Calculated properties

r²SCAN on HSE06 geometries run on wurtzite AlN (P63mc), B on Al's site next to Ge on Al's site, charge 0, spin 1/2, about C1 symmetry, nucleus: N with 1 B at 1.58 Å, 2 Al at 1.93 to 1.95 Å and 1 Ge at 2.08 Å, 2.08 Å from the atom with the most spin (remark: this charge is never the stable one; in a test radical the isotropic part was over 25% off the all-electron value) finished: ¹⁴N Fermi contact hyperfine constant = 101 MHz, ¹⁴N dipolar HFCC A_dip (A∥ = A_iso + 2A_dip) = 10.7 MHz
r²SCAN on HSE06 geometries run on GaN (gallium(III) nitride), Hᵢ-Li_Ga associate, charge 0, spin 1/2, about Cs symmetry, nucleus: N with 4 Ga at 1.94 to 1.96 Å, 3.0 Å from the atom with the most spin, mean of 2 alike (remark: in a test radical the isotropic part was over 25% off the all-electron value) finished: ¹⁴N Fermi contact hyperfine constant = 4.46 MHz, ¹⁴N dipolar HFCC A_dip (A∥ = A_iso + 2A_dip) = 3.14 MHz
PBEsol on HSE06 geometries run on cubic boron nitride, Mg_B-Be_B associate, charge -1, spin 1/2, about Cs symmetry, nucleus: N with 4 B at 1.54 to 1.57 Å, 2.31 Å from the atom with the most spin, mean of 2 alike finished: ¹⁴N Fermi contact hyperfine constant = 4.59 MHz, ¹⁴N dipolar HFCC A_dip (A∥ = A_iso + 2A_dip) = 3.30 MHz, ¹⁴N NQCC = 0.35 MHz, ∫(ρ↑ − ρ↓) dV over the atom's Voronoi cell = 0.052 electrons